Within HSEsol, YCsTeSe (No. 160) is found to have a calculated direct band gap of 2.567 eV. Within DFT (PBEsol), AuAsS (No. 62) is found to have a volume per atom of 22.3 Å³/atom. Within r2SCAN meta-GGA, In6Rh (No. 123) is found to have a density of states N(E) averaged over approximately EF ± 0.2 eV of 0.443 states/eV per atom. Within DFT (PBEsol), MoLa3O6 (No. 148) (remark: not the ground state) is found to have a magnetic moment of 0.30 μ_B/atom. HfPtCu2 (P4/mmm) was studied in SevenNet-l3i5 (machine-learned potential), where its volume per atom equals 15.1 Å³/atom. NbOCl2Br (No. 12) (pressure: 4 GPa) was studied in r2SCAN+D3(BJ), where its longest O bond length in the first coordination shell equals 1.898 Å and its relative change in volume ΔV/V0 equals -13.40 %. Within HSE06 hybrid DFT, InSn2Au (No. 139) (using the AuAg2In cell parameters) is found to have a density of states N(E) averaged over approximately EF ± 0.2 eV of 0.324 states/eV per atom. AgPbCl3 (Pm) was studied in HSE06+BSE, where its binding energy of the lowest Q = 0 exciton equals 0.788 eV, its EX (lowest bright state) equals 3.492 eV and its index of refraction at 589 nm (excitons included) equals 2.088. Zr2BTe (No. 194) was studied in r2SCAN+SOC, where its formation enthalpy equals -0.95 eV per atom. LaPd2Ga (R-3m) was studied in PBEsol+DMFT, where its long-time d-shell moment in the paramagnet (maximum over sites) equals 0.019 μB, its largest instantaneous d-shell magnetic moment equals 0.728 μB and its mass enhancement factor equals 1.009. B2 AlPd was studied in MS2, where its calculated band gap equals 0.00 eV. Sn2CdSrP4 (No. 82) was studied in CAM-B3LYP, where its calculated band gap equals 3.29 eV. MgHg3S2Te2 (R3m) was studied in HISS, where its calculated direct band gap equals 0.233 eV. SnPd2Ca (No. 166) was studied in PET-OMat-S (machine-learned potential), where its VRH shear modulus G equals 30.57 GPa, its Hill-averaged Young's modulus equals 77.62 GPa, its stiffness matrix element C11 equals 148.7 GPa, its stiffness matrix element C12 equals 69.50 GPa, its stiffness matrix element C13 equals 17.89 GPa and its stiffness matrix element C33 equals 64.39 GPa. ordered Hf0.5Ti1.5CN (No. 123) was studied in DFT (PBEsol) (remark: without LO-TO splitting), where its ω_max(Γ) equals 718 cm-1. LiAgSe (F-43m) was studied in HSE06 hybrid DFT, where its formation enthalpy equals -0.79 eV per atom. PtPdCr6N2 (No. 225) (+6.75% shear deformation between [001] and [110]) was studied in PBEsol+DMFT, where its long-time d-shell moment in the paramagnet (maximum over sites) equals 1.085 μB, its largest instantaneous d-shell magnetic moment equals 2.320 μB and its mass enhancement factor equals 2.173. Within DFT-LDA, VPtTe3S (No. 156) is found to have a magnetic moment of 0.25 μ_B/atom. ZrCdAg2Te4 (No. 121) was studied in r2SCAN meta-GGA, where its orientationally averaged effective hole mass (harmonic average) equals 0.781 m₀. Within r2SCAN meta-GGA, NbW3 (P4/mmm) is found to have an a of 4.518 Å, a lattice parameter c of 3.196 Å, a ρ_calc of 16.41 g/cm³, an average distance from each atom to its closest neighbor of 2.767 Å and a mean W–neighbor distance (8 nearest neighbors) of 2.767 Å. fluorite-type Sn2Pt was studied in DFT (PBEsol) (remark: without LO-TO splitting), where its ω_max(Γ) equals 144 cm-1. Within HSE06 hybrid DFT, PtRhIrTi (No. 47) (uniaxial ε_[100] = +3%, ε⊥ = 0) (remark: without LO-TO splitting) is found to have an ω_max(Γ) of 223 cm-1. Within LAK, Al3In3NP5 (No. 156) (pressure: 4.5 GPa) is found to have a calculated band gap of 0.18 eV. Within HISS, SnPtLi2 (No. 216) is found to have a density of states N(E) averaged over approximately EF ± 0.2 eV of 0.275 states/eV per atom and a mean Fermi speed of 11.52 10⁵ m/s.